Simulation summary

Within a dielectric-dependent hybrid with spin–orbit coupling, the lead titanate–La0.5Y0.5ScO3 heterointerface, strained to La0.5Y0.5ScO3 (001) is found to have a hole barrier from the first layer into the second of 1.126 eV, a calculated first layer's gap of 2.358 eV and a calculated second layer's gap of 6.313 eV.
a-La0.9Tm0.1O1.5 deposited on AlGaAs2 was studied in r2SCAN with hybrid band edges (remark: a learned potential made the glass; this method failed its lab check; 4f levels left out), where its electron barrier equals 1.108 eV and its hole barrier equals 2.237 eV.
Re(0001) on TiO2-ended SrTiO3(001) (cubic perovskite structure) was studied in r2SCAN+rVV10 (remark: this method failed a lab check: a work of adhesion's change between two substrates), where its work of separation equals 1.76 J/m², its work of adhesion (at most twice the metal's surface energy) equals 1.76 J/m² and its contact angle equals 117 degrees.
Within r2SCAN, a-Si0.6Zr0.4O2 deposited on InAlAs2 (remark: a learned potential made the glass; this method failed its lab check) is found to have an insulator density of 3.211 g/cm³ and an insulator's optical permittivity of 2.837.